DFT results

Compound & Space group & System & Functional & Remark & Result \\
\hline
sapphire (aluminum(III) oxide) & - & substitutional Zn on the Al site, charge -1, no free-carrier scattering, 1e20 defects/cm³, 300 K, relaxation-time approximation & HSE06 (partly with r2SCAN force constants) + T-matrix and Boltzmann transport & the same calculation in r2SCAN missed its lab check on dopants that give free carriers; the defect's scattering is probably a little low & phonon frequency f_50 at 50% of the accumulated κ$_{ph}$ 4.2 THz; Λ$_{ph}$ at 50% cumulative κ$_{ph}$ 45 nm \\
wurtzite BeO & P63mc & 300 K, relaxation-time approximation & r2SCAN + Boltzmann transport (3- and 4-phonon and isotope scattering) & - & phonon frequency f_10 at 10% of the accumulated κ$_{ph}$ 2.5 THz; phonon frequency f_50 at 50% of the accumulated κ$_{ph}$ 11 THz; phonon frequency f_90 at 90% of the accumulated κ$_{ph}$ 16 THz \\